Simulation summary

Compound  Symmetry  Case  Method  Remark  Result  lab value
Mo3ReS5Se3  #6  ε_biax = -1.5% in the (001) plane  DFT-PBE  -  computed E_gap 0.00 eV  -
Cd3CTe  #47  -  DFT-PBE  -  ΔEf 0.52 eV per atom  -
NaCl-type SrO  -  -  GW (G0W0 from PBE)  -  computed E_gap 4.89 eV  band gap = 5.8 eV
YScInN3  #44  -  DFT-PBE  doubtful: it includes the strain energy of another functional's geometry  ΔEf -1.05 eV per atom  -
ordered InP0.75As0.25  #160  ε_biax = -1% in the (0001) plane  PBE+D3(BJ)  -  strain energy Es 2.167 meV atom⁻¹; average in-plane stress (tensile positive) -1.329 GPa  -
Fe5Co3  C2/m  +2.4% biaxial strain in the (001) plane  MACE-MPA-0 (machine-learned potential)  -  strain energy Es 14.06 meV atom⁻¹; average in-plane stress (tensile positive) 7.770 GPa  -
Sc4HfGeSi2O14  #8  -  DFT-HSE06  -  computed lowest direct bandgap 6.403 eV  -
GaAlN2  R3m  -  DFT-PBEsol  -  computed E_gap 2.49 eV  -
Pb2ZrRuO6  #225  -  WC  -  density of states within about 0.2 eV of the Fermi energy 0.289 states/eV per atom; near-EF spin polarization -78.48 %; maximum spin magnetic moment on a single atom 1.212 μB  -
LiAgSbNbO6  #146  -  PBE0  -  computed lowest direct bandgap 3.756 eV  -
Cs2SnF6  #225  at 5 GPa  DFT-PBEsol  -  total (electronic + ionic) dielectric constant 4.8  -
CSi9  #119  -  GFN1-xTB (tight binding)  without LO-TO splitting  highest-frequency Γ mode without LO–TO splitting 485 cm^-1  -
Rh3Co2Al5  #12  -  DFT-PBEsol  doubtful: it includes the strain energy of another functional's geometry  ΔEf -0.86 eV per atom  -
ordered In0.75Sc0.25N  #7  using the In3AlN4 cell parameters  DFT-PBE  doubtful  directional harmonic mean hole mass ⟨1/mh*⟩⁻¹ 0.474 m0  -
LaBiAl2O6  #123  -  DFT-PBE  -  mass per unit volume 7.521 g/cc; avg. NN distance rNN 2.056 Å; a-axis lattice constant 3.804 Å; c-axis length 7.596 Å; mean bond length between the Bi site and its 12 nearest neighbours 2.690 Å  -
ordered In0.25Ga0.75Sb  #215  ε_biax = -2.25% in the (111) plane  RPBE  -  volume 32.1 Å³/atom  -